Calculated properties

## MoNAs [C2/m]
HSE06 results
density of states within about 0.2 eV of the Fermi level: 0.293 states/eV per atom

## MoGeAs [P4/nmm], on the lattice of NbGeAs
rSCAN results
density of states within about 0.2 eV of the Fermi level: 0.717 states/eV per atom